Computed values

BaRuO3 (P3m1) | DFT (r2SCAN) | electron density of states mass: 2.5 m_e | effective density of conduction states at 300 K: 1e+20 per cm³ | distance to the next conduction band of its spin: 0.05 eV | hole mass: 4.2 m_e | hole density of states mass: 8.5 m_e | effective density of valence states at 300 K: 6.2e+20 per cm³
CrNb2O6 (P42/mnm, tetragonal) | r²SCAN+U | electron density of states mass: 4.0 m_e | effective density of conduction states at 300 K: 2e+20 per cm³ | distance to the next conduction band of its spin: 0.12 eV | hole mass: 1.7 m_e | hole density of states mass: 11 m_e | effective density of valence states at 300 K: 9.6e+20 per cm³